First-principles data

1. BeSiO3 [Aem2]: a fit to the RPA's screening (on r²SCAN's bands) screening parameter 1.44 Å⁻¹
2. rhombohedral SSb2Te2 [R-3m]: a fit to the RPA's screening (on r²SCAN's bands) screening parameter 1.18 Å⁻¹
3. orthorhombic Be2O3Zn [Cmc21]: a fit to the RPA's screening (on r²SCAN's bands) screening parameter 1.51 Å⁻¹
4. cubic AsCl6Rb [F-43m]: a fit to the RPA's screening (on r²SCAN's bands) screening parameter 1.24 Å⁻¹
5. tetragonal F3NY2 [P-4m2]: a fit to the RPA's screening (on r²SCAN's bands) screening parameter 1.41 Å⁻¹
6. rhombohedral BiKO6Ti2 [R3]: a fit to the RPA's screening (on r²SCAN's bands) screening parameter 1.41 Å⁻¹
7. hexagonal BC5Na [P-6m2]: a fit to the RPA's screening (on r²SCAN's bands) screening parameter 1.17 Å⁻¹
8. rhombohedral Cd2SnTe3 [R3m]: a fit to the RPA's screening (on r²SCAN's bands) screening parameter 1.12 Å⁻¹
9. LiCd2AlTe4 [Pmn21]: a fit to the RPA's screening (on r²SCAN's bands) screening parameter 1.12 Å⁻¹
10. MgAlRhO4 [Imma]: a fit to the RPA's screening (on r²SCAN's bands) screening parameter 1.44 Å⁻¹
11. orthorhombic ordered Sc0.5Al0.5N [Pna21]: a fit to the RPA's screening (on r²SCAN's bands) screening parameter 1.38 Å⁻¹
12. ferroelectric LiNbO3: a fit to the RPA's screening (on r²SCAN's bands) screening parameter 1.40 Å⁻¹
13. tetragonal BiGeLiS4 [P4/nnc]: a fit to the RPA's screening (on r²SCAN's bands) screening parameter 1.21 Å⁻¹
14. chalcopyrite CuAlS2 [I-42d]: a fit to the RPA's screening (on r²SCAN's bands) screening parameter 1.29 Å⁻¹
15. rhombohedral AgNbO6PbZr [R3]: a fit to the RPA's screening (on r²SCAN's bands) screening parameter 1.41 Å⁻¹
16. cubic Be3MgO4 [P-43m]: a fit to the RPA's screening (on r²SCAN's bands) screening parameter 1.49 Å⁻¹